Computed values

Q: What does r2SCAN-D4//ωB97X-D3(BJ) give for electron-attachment-induced NH2 loss from gas-phase ZrF3(NH2) giving ZrF3⁻ (remark: not checked against measurements)?
A: The thermodynamic threshold (T = 0 K) is 3.37 eV.

Task: estimate the r2SCAN-D4//ωB97X-D3(BJ) result for the gas-phase dissociative electron attachment e⁻ + Mg(NH2)(NEtMe) → Mg(NEtMe)⁻ + NH2 (remark: not checked against measurements).
Answer: thermodynamic threshold (T = 0 K) 2.36 eV

Task: estimate the CCSD(T)//ωB97X-D3(BJ) result for the gas-phase dissociative electron attachment e⁻ + GaMe(OH)2 → GaMe(OH) + OH⁻ (remark: not checked against measurements).
Answer: thermodynamic threshold (T = 0 K) 2.80 eV

Q: What does ωB97M-V//ωB97X-D3(BJ) give for the gas-phase dissociative ionization e⁻ + HfCl(NMe2) → HfCl + NMe2⁺ + 2 e⁻ (remark: not checked against measurements; the spin-orbit correction may lower a closed shell slightly too much; a ground state's spin is unsure; the ion is taken intact, though it has a lower isomer)?
A: The thermodynamic threshold (T = 0 K) is 12.85 eV.

Task: estimate the r2SCAN-D4//ωB97X-D3(BJ) result for the gas-phase dissociative electron attachment e⁻ + Mo(NtBu)2(NMe2) → Mo(NtBu)(NMe2) + NtBu⁻ (remark: not checked against measurements).
Answer: thermodynamic threshold (T = 0 K) 4.46 eV

Q: What does ωB97M-V//ωB97X-D3(BJ) give for the gas-phase dissociative ionization e⁻ + GaMe3(CO) → GaMe3 + CO⁺ + 2 e⁻ (remark: not checked against measurements)?
A: The thermodynamic threshold (T = 0 K) is 14.37 eV.

Task: estimate the ωB97M-V//ωB97X-D3(BJ) result for the gas-phase dissociative ionization e⁻ + Al(NMe2)2 → Al(NMe2) + NMe2⁺ + 2 e⁻ (remark: not checked against measurements; a ground state's spin is unsure; the ion is taken intact, though it has a lower isomer).
Answer: thermodynamic threshold (T = 0 K) 10.62 eV

Q: What does r2SCAN-D4//ωB97X-D3(BJ) give for the gas-phase dissociative ionization e⁻ + InFCl2 → InCl2 + F⁺ + 2 e⁻ (remark: not checked against measurements)?
A: The thermodynamic threshold (T = 0 K) is 21.94 eV.